Calculated properties

crystal; space group; functional; formation energy [eV per atom]
PtTa2S6; C2/m; rev-vdW-DF2; -0.88
LiCuAuSn; P-3m1; r²SCAN; -0.27